DFT results

When the reaction O-H* + SiMe2Cl2 → O-SiMe2Cl* + HCl (SiMe2Cl2 = dichlorodimethylsilane) on methylated amorphous SiO2 (a model of SiOCH), with 2.8 Si-CH3 and 1.4 OH per nm² (1.45 nm² cell, gas at 10 Pa) is calculated with transition-state theory on r²SCAN+rVV10 (remark: this method missed its lab check on sticking probabilities; one patch of a glass that a learned potential made; the slab may have a lower form), the log10 of the net rate per site in s⁻¹, ignoring competing reactions (150 °C) is -7.9, the log10 of the net rate per site in s⁻¹, ignoring competing reactions (250 °C) is -6.5, the log10 of the net rate per site in s⁻¹, ignoring competing reactions (350 °C) is -5.6 and the log10 of the net rate per site in s⁻¹, ignoring competing reactions (450 °C) is -4.9. We ran transition-state theory on optB88-vdW//r²SCAN+rVV10 on the reaction RuO4 → RuO4* (in which the surface's Si-N bond parts) at a full inhibitor layer of pivalic acid (bound by tBuCOOH + NH2* → C5H9O2* + NH3; 3.4 per nm²), less one molecule per cell, on a-Si3N4 with 4.3 NH2/nm² and 4.3 NH/nm² (surface cell area 1.16 nm², p = 10 Pa) (remark: not checked against measurements; from a constrained structure, not a true saddle; its edge-sharing tetrahedra may be unusually reactive; one patch of a glass that a learned potential made; the final products' energy is unknown; the slab has a lower form; with estimated vibrations) and found that its log10 of the net rate per site in s⁻¹, ignoring competing reactions (150 °C) is -68.7, its log10 of the net rate per site in s⁻¹, ignoring competing reactions (250 °C) is -55.4 and its log10 of the net rate per site in s⁻¹, ignoring competing reactions (350 °C) is -46.4.